Computed values

Ga₄ScAlN₆ (Cm, no. 8) was studied in AM05 (remark: doubtful: it includes the strain energy of another functional's geometry), where its alloy formation enthalpy from the Cm parent compounds Ga₂AlN₃ and Ga₂ScN₃ equals 8.092 meV/atom.